Computed values

La-Pt-Cd compound LaPt4Cd (space group F-43m), compare: mixture
functional: DFT (LDA)
volume in LDA: 17.98 Å³ per atom
formation energy in LDA: -0.810 eV per atom

thallium osmium oxide Tl3OsO5 (space group Pmma)
functional: DFT-r2SCAN
volume: 19.3 Å³/atom

rammelsbergite (nickel diarsenide) (space group Pnnm)
functional: DFT-PBE
net magnetic moment: 0.00 μB/atom

rubidium sodium gold sulfide RbNa2AuS2 (space group C2/c)
functional: DFT-HSE06
energy above competing phases: -1 meV/atom

potassium silver antimonide K3Ag3Sb2 (space group R-3m)
functional: DFT-r2SCAN
volume: 31.1 Å³/atom

CaScSbTe (space group R3m)
functional: DFT-PBE
formation energy: -1.21 eV/atom

lead bismuth oxide PbBi2O4 (space group P-1)
functional: r2SCAN+rVV10
density: 8.66 g/cm³
cohesive energy: 4.07 eV/atom

Li-Eu-Pt compound LiEu2Pt3 (space group R-3m)
functional: DFT-r2SCAN
largest atomic moment: 6.81 μB
magnetisation: 1.44 T
size of the spin polarisation at Fermi level: 29 %
lead of parallel spins over the best other order: 23 meV per magnetic atom